PET-OMat-S (machine-learned potential) gives Ir3NiB3 [R-3] an elastic stiffness constant C44 of 100.9 GPa and a Poisson's ratio (Voigt–Reuss–Hill average) of 0.358.